First-principles data

r²SCAN shifted to the HSE06 gap predicts that SrDyF$_5$ (space group C2/c) has a refractive index at 589 nm for light polarized at 40° to a of 1.52, a n (λ = 589 nm, E at 43° to c) of 1.54 and an index of refraction along b at a wavelength of 589 nm of 1.54.